Simulation summary

Q: What does PBEsol give for Si: silicon with 1 C and 2 Si added, structure 942a0e?
A: The energy change from the start is -0.06 eV.

Q: What does r2SCAN give for HfO2: polar orthorhombic HfO2 with 2 H added, in charge state +2, structure 782548?
A: The energy change from the start is -0.81 eV.